nickel(IV) oxide in Pa3̄ by r²SCAN -> volume per atom 9 Å³ per atom